| Compound | Case | Theory | Remark | Quadrupole interaction constant C_Q of the ⁷¹Ga nucleus [MHz] |
|---|---|---|---|---|
| low-density a-InGaZnO4 model with ρ = 5.53 g·cm⁻³ | Ga atom (bonded to 4 O; 4.00 Å from the defect) at interstitial H (charge -1; as H on metal; nearest metals Zn at 1.6 Å, In at 2.0 Å, Zn at 3.2 Å, Zn at 3.3 Å and In at 3.7 Å) | HSE06 on r2SCAN geometries | such values missed their lab check; a learned potential made the glass; usually not the lowest form at this charge | -17.3 |